First-principles data

## HfO2 (space group Pca21), F on O's site next to a vacancy of O, charge 0, spin 1/2, on the O site with 3 Hf at a mean 2.10 Å and the O site with 4 Hf at a mean 2.18 Å, about C1 symmetry, nucleus: Hf with 5 O at 2.05 to 2.33 Å and 1 F at 2.33 Å, with the most spin
PBEsol on HSE06 geometries results
remark: the electron may be partly the host's own
Voronoi spin population of the atom: 0.218 electrons

## rutile SnO2 (space group P42/mnm), Cu on Sn's site, charge 0, spin 3/2, about C2v symmetry, nucleus: Sn with 6 O at 2.05 to 2.08 Å, 3.58 Å from the atom with the most spin, mean of 2 alike
PBEsol on HSE06 geometries results
remark: the ground state is unsure
Voronoi spin population of the atom: 0.002 electrons

## the reaction SiH3Cl* → SiH2Cl* + H* on Si-terminated Mo3Si(110) precovered with 17.7 F per nm², 1.35 nm² cell
RPBE//rev-vdW-DF2 results
remark: the surface itself rearranges; the layer rearranges into a higher form than its reference, and a lower one may exist; it binds differently on the clean surface
transition-state energy relative to that on the clean surface, both referenced to the gas phase: 4.46 eV

## elemental silicon, pair made of Ga at a substitutional site and Au at a substitutional site (GaSi–AuSi), charge -2, atom: Ga with 3 Si at 2.38 to 2.39 Å and 1 Au at 2.61 Å, part of the defect
PBEsol ΔSCF on r²SCAN geometries results
remark: such values missed their lab check, which had only other elements; one k-point can split like atoms by about 0.3 eV; less sure, as charge may have moved towards the hole
Ga 2p BE shift referenced to the gallium-on-silicon defect with charge -1: 0.19 eV